Simulation summary

With r²SCAN ΔSCF, we obtain for an O atom (neighbours Ga at 1.87 Å (which has 4 O), Zn at 1.99 Å (4 O), In at 2.04 Å (5 O)) in amorphous InGaZnO4 quenched at 3 K/ps (quenched structure 2, no defects) (remark: not checked against measurements; a learned potential made the glass) a core-electron binding energy shift ΔCEBE of O 1s from the O mean in the defect-free film of 0.19 eV.